Simulation summary

| Compound | Symmetry | Functional | Remark | ΔEf [eV per atom] |
|---|---|---|---|---|
| Ta4TiV3Fe4 | P2/m | vdW-DF2 | - | -0.12 |
| BaSrHg2Sb2 | P-3m1 | DFT (r2SCAN) | - | -0.75 |
| VFeCoPd | Pmmm | DFT (r2SCAN) | doubtful | -0.14 |
| BiGe6As | R3m | PET-OMat-S (machine-learned potential) | - | 0.28 |
| GeP4S7 | P-3m1 | PET-OMAD-S (machine-learned potential) | doubtful: it includes the strain energy of another functional's geometry | -0.05 |
| BePb3Te3S | R3m | DFT (r2SCAN) | - | -0.39 |
| ScCuO3 | Pbcm | DFT (PBEsol) | - | -2.04 |
| Zn3Al2S5Se | R3 | SCAN | doubtful: it includes the strain energy of another functional's geometry | -1.08 |
| Na3Mg4Y | P4/mmm | SevenNet-l3i5 (machine-learned potential) | - | 0.06 |
| TaNiSi | Pnma | DFT (r2SCAN) | - | -0.71 |
| MgCdS2 | Pmc21 | SevenNet-l3i5 (machine-learned potential) | - | -1.02 |
| KSbSeTe | R3m | DFT (PBEsol) | - | -0.60 |